Task: estimate the PBE+U result for tetragonal Rb$_{6}$Ni$_{2}$O$_{5}$ (P4$_{2}$/mnm).
Answer: largest single-site spin moment (m$_{max}$) 1.600 Bohr magnetons